{"compound": "tetragonal francium lead fluoride (FrPb₂F₅)", "space_group": "I4/mmm, no. 139", "method": "r²SCAN+rVV10", "E_exf [meV Å⁻²]": 25.7, "E_exf per atom [meV atom⁻¹]": 72, "ionization potential (IP) of the isolated layer [eV]": 5.49}
{"compound": "orthorhombic gold(II) sulfate", "space_group": "Pbca, no. 61", "method": "r²SCAN+rVV10", "E_exf [meV Å⁻²]": 23.8, "E_exf per atom [meV atom⁻¹]": 69, "ionization potential (IP) of the isolated layer [eV]": 8.90}